Computed values

## Ba4Mn3HfO12 (space group No. 166)
r2SCAN+U results
slope of E_g versus pressure: 37.0 meV/GPa
calculated volume deformation potential of the band gap a_V: -5.00 eV
calculated rate of change of the minimum vertical gap with the natural logarithm of volume: -3.98 eV
d ln μ/d ln V of the magnetic moment μ: 0.40
B: 135 GPa

## Cu3Co3Te2O16 (space group P1)
r2SCAN+U results
slope of E_g versus pressure: -2.4 meV/GPa
calculated volume deformation potential of the band gap a_V: 0.31 eV
calculated rate of change of the minimum vertical gap with the natural logarithm of volume: 0.50 eV
d ln μ/d ln V of the magnetic moment μ: 2.75
B: 128 GPa